Simulation summary

crystal, symmetry, theory, static k value
ordered Zn₀.₅Hg₁.₅WO₄, "P1, triclinic", DFT-PBEsol, 17.3
In₂Al₄P₅As, "P3m1, trigonal", DFT-r2SCAN, 10.5